DFT results

We ran rev-vdW-DF2//r2SCAN+rVV10 on the etch step (*N)SiF3 + HF(g) → *NH + SiF4(g) (HF breaking the last Si-N back bond; once the site has reacted with 2 HF; the site also has a dative bond to *NH2) on β-Si3N4(10-10) with 4.5 NH2 and 4.5 NH per nm² (1.32 nm² cell) (remark: r2SCAN+rVV10 missed its lab check on barriers) and found that its activation energy from the adsorbed state is 1.13 eV, its transition-state energy relative to the separated reactants is 0.33 eV and its reverse barrier from the adsorbed products is 1.66 eV.
When the reaction Ni(CH2CHCH2)(Cp)* → Ni(CH2CCH2)(Cp)* + H* on Ni-terminated δ-Ni2Si(100) (axes b < a < c) precovered with 13.4 Si per nm² (1.05 nm² cell) is calculated with r2SCAN+rVV10//rev-vdW-DF2 (remark: the same calculation in rev-vdW-DF2 missed its lab check on clean surfaces' barriers; the surface itself rearranges; it binds differently on the clean surface), the coverage-induced shift of the transition-state energy from its clean-surface value, both relative to the gas phase is 2.11 eV.
When cubic ZrN (zirconium mononitride) [Fm-3m, cubic] (tensile loading in the [210] direction, uniaxial stress state) is calculated with RPBE (remark: the same calculation in r2SCAN missed its lab check), the ideal tensile strength (ITS, first local maximum in true stress) is 27.6 GPa.
We ran ωB97X-D3(BJ) on the reactant complex of the gas-phase protolysis Co(tmeda)Cl2 + HN(CH3)2 → Co(N(CH3)2)(tmeda)Cl + HCl (quartet; tmeda: tetramethylethylenediamine) and found that its length of the Co–Cl bond that is cleaved in the reaction is 2.32 angstrom, its Mayer bond order of the Co–Cl bond broken in the reaction is 0.71, its length of the H–N bond that is cleaved in the reaction is 1.02 angstrom, its Mayer bond order of the H–N bond broken in the reaction is 0.94, its Co–N distance (bond formed in the reaction) is 2.18 angstrom and its MBO(Co–N) for the bond formed during the reaction is 0.38.
We ran optB86b-vdW on r2SCAN geometries on K migration by the vacancy mechanism in Ag [Fm-3m] (on Ag's site, paired with a vacancy of Ag) (remark: not checked against measurements) and found that its barrier to long-range 3D migration is 0.67 eV, its maximum saddle-point energy of the dopant-moving jumps, with the lowest dopant–vacancy pair as zero is 0.04 eV and its impurity–vacancy binding energy (positive if attractive) is 0.41 eV.
We ran PW6B95-D3(BJ)//ωB97X-D3(BJ) on the gas-phase protolysis Rh(MeCp)(chd) + CH3SH → Rh(CH3S)(chd) + MeCpH (MeCpH: 1-methylcyclopentadiene, chd: 1,3-cyclohexadiene) (remark: the same calculation in ωB97M-V missed its lab check on activation energies; the saddle lies below the separated products; part of the path wasn't followed, so the barrier may be higher) and found that its enthalpic barrier at 298 K from infinitely separated reactants along the singlet reaction path is 84.8 kJ/mol.
We ran r2SCAN+rVV10 on the reaction Si-CH3 + CH3OH → Si-OCH3 + CH4 of one molecule with one Si-CH3 bond in organosilicate glass (SiCOH) with CH3/Si = 1 (Si22C22O33H66 model) (single typical site: bond length 1.84 Å, Si under attack with 3 O and 1 C neighbors, departing C with 3 H and 1 Si neighbors and angles to the bond of 110°, 111° and 113°) (remark: not checked against measurements; the glass is a bond-switching model) and found that its energy of the pre-reaction complex relative to the gas-phase molecule and the bare glass is -0.25 eV.
When an F atom (bonded to C, and to La of the surface) of intact adsorbed hexafluoroacetylacetone (enol) on clean (0001) surface of hexagonal La2O3 (0.83 nm⁻² coverage) is calculated with HSE06 ΔSCF on r2SCAN+rVV10 geometries (remark: its lab check passed, but had no case like this; a little less sure, as it converged slowly), the F 1s core-level binding energy (CLBE, from the surface's pre-adsorption vacuum level, aligned to one measured peak) is 692.85 eV.